Compound, System, Theory, Length of the new Zn-N bond in the product [Å], Length of the new C-B bond in the product [Å]
ML h-BN, "reaction ZnEt2 → ZnEt* + Et* (dissociative adsorption), 1.35 nm² cell", r²SCAN+rVV10, 2.00, 1.67